Crystal & System & Functional & Remark & Barrier height with respect to the start of the path [eV] & max(E$_j$ − E$_i$) over all states i and later states j of the reaction path, including the desorbed state [eV] \\
\hline
non-crystalline SiO$_2$ with 4.1 surface OH per nm² & reaction O-H* + (O)2InMe* → (O)3In* + CH4 (later ligand exchange; following O-H* + InMe3 → O-InMe2* + CH4 and then O-H* + O-InMe2* → (O)2InMe* + CH4; the grafted In is bonded to two O of the surface), 1.45 nm² simulation cell & ωB97M-V//r²SCAN+rVV10 & r2SCAN+rVV10 missed its lab check on barriers; may be largely strain; one patch of a glass that a learned potential made & 1.56 & 1.56 \\